OFR2 predicts that Pb2MgSnTe4 in R-3m has a mean electron effective mass of 0.17 electron masses.